nickel vanadium oxide (NiVO2) (R-3m, #166) by r2SCAN+U → ρ 6.08 g/cm³, energy above the convex hull of competing phases 236 meV per atom
yttrium manganese oxide (Y3MnO6) (P4/mmm, #123) by r2SCAN+U (remark: the magnetic order is undecided) → net magnetic moment μ 0.42 μB/atom